Calculated properties

Within mBEEF, BeZn3TeS3 (Imm2) (Cm order with 42% unlike pairs) (remark: doubtful: it includes the strain energy of another functional's geometry) is found to have a ΔEf of -0.76 eV per atom.
Within r2SCAN, tetragonal intermetallic Sc2PtCu2 (No. 139) (-1.6% [110] uniaxial strain) is found to have a computed bandgap of 0.00 eV.
TaMoRh2 (P4/mmm) (at 5 GPa) was studied in r2SCAN, where its cell volume per atom equals 14.8 A^3/atom.
trigonal B5AlP5As (No. 156) was studied in PBEsol, where its cell volume per atom equals 13.1 A^3/atom.